Calculated properties

Formula  Symmetry  Case  Functional  Result
orthorhombic TlIn₃O₈H₅F  #31  -  DD-r2SCANH with spin-orbit coupling  calculated bandgap energy 3.67 eV
orthorhombic GaMgON  #29  neutral Ga vacancy defect, Ga-rich  r2SCAN meta-GGA  defect formation enthalpy ΔHf 7.30 eV